First-principles data

compound; space group; theory; result
CsSnF3; Pnma; DFT-r2SCAN; "closest Sn–F contact distance 2.03 angstrom; closest Cs–F contact distance 3.01 angstrom"
La₃PS₂; Immm, orthorhombic; r2SCAN+rVV10; "modulus of rigidity 46.8 GPa; Young's modulus E 118 GPa; Poisson's ratio ν 0.26; theoretical density 5.44 g cm⁻³; bulk modulus 83.8 GPa; universal anisotropy index A^U 1.5"